Computed values

Compound & System & Functional & Remark & Base-10 logarithm of the limiting high-pressure rate constant k$_∞$ in cm³ molecule⁻¹ s⁻¹ at 100 °C & Base-10 logarithm of the limiting high-pressure rate constant k$_∞$ in cm³ molecule⁻¹ s⁻¹ at 200 °C & Base-10 logarithm of the limiting high-pressure rate constant k$_∞$ in cm³ molecule⁻¹ s⁻¹ at 300 °C & Base-10 logarithm of the limiting high-pressure rate constant k$_∞$ in cm³ molecule⁻¹ s⁻¹ at 400 °C \\
\hline
gas-phase oxidative addition Rh(hfac)(CO)$_2$ + CH$_4$ → RhH(hfac)(CH$_3$)(CO)$_2$ & hfac: hexafluoroacetylacetonate & transition-state theory with Eckart tunneling on PW6B95-D3(BJ)//ωB97X-D3(BJ) & the same calculation in ωB97M-V missed its lab check on rates; may be far slower at low pressure & -35.8 & -30.8 & -27.5 & -25.2 \\
gas-phase addition W((CH3)3CN)2(N(CH3)2)2 + H2 → WH((CH3)3CNH)((CH3)3CN)(N(CH3)2)2 & - & transition-state theory with Eckart tunneling on ωB97M-V//ωB97X-D3(BJ) & not checked against measurements; may be far slower at low pressure & -33.3 & -29.2 & -26.3 & -24.3 \\
VCl4 + Si2H6 → VHCl3 + SiH3SiH2Cl (gas-phase ligand exchange) & - & transition-state theory with Eckart tunneling on ωB97M-V//ωB97X-D3(BJ) & not checked against measurements & -28.4 & -25.3 & -23.3 & -21.8 \\
gas-phase silylation Pt(MeCp)(CH3)3 + SiHCl3 → Pt(SiCl3)(MeCp)(CH3)2 + CH4 & - & transition-state theory with Eckart tunneling on r2SCAN-D4//ωB97X-D3(BJ) & not checked against measurements; part of the path wasn't followed, so the barrier may be higher & -29.8 & -26.8 & -24.8 & -23.3 \\
reaction of W(NH$_2$)$_2$Br$_3$ with NH$_3$ to form W(NH$_2$)$_3$Br$_2$ and HBr in the gas phase & - & transition-state theory with Eckart tunneling on PW6B95-D3(BJ)//ωB97X-D3(BJ) & the same calculation in ωB97M-V missed its lab check on rates; strong spin-orbit coupling is left out & -16.3 & -15.7 & -15.3 & -15.0 \\
Ti(CH$_2$)Cl$_3$ + H$_2$O abstraction channel of the gas-phase Ti(CH$_3$)Cl$_3$ + OH reaction & - & transition-state theory with Eckart tunneling on ωB97M-V//ωB97X-D3(BJ) & not checked against measurements & -13.1 & -13.0 & -12.8 & -12.7 \\
reaction of MoH$_3$Cl with H$_2$ to form MoH$_4$ and HCl in the gas phase & - & transition-state theory with Eckart tunneling on PW6B95-D3(BJ)//ωB97X-D3(BJ) & the same calculation in ωB97M-V missed its lab check on rates & -30.7 & -26.3 & -23.5 & -21.5 \\
gas-phase ligand-exchange reaction MoI$_4$ + SiH(CH$_3$)$_3$ → MoHI$_3$ + SiI(CH$_3$)$_3$ & - & transition-state theory with Eckart tunneling on ωB97M-V//ωB97X-D3(BJ) & not checked against measurements & -24.9 & -22.7 & -21.3 & -20.3 \\